Computed values

Formula	Case	Theory	ΔE_seg (GaAs bulk → interface) [eV]	ΔE_seg (Al0.25Ga0.75As bulk → interface) [eV]	Impurity transfer energy from bulk GaAs to bulk Al0.25Ga0.75As [eV]	Change in the band offsets of Al0.25Ga0.75As relative to GaAs [eV]
Fe in place of Al or Ga at the interface of Al0.25Ga0.75As on GaAs(001)	1.56×10¹⁴ per cm²	r2SCAN	0.00	-0.01	0.01	0.02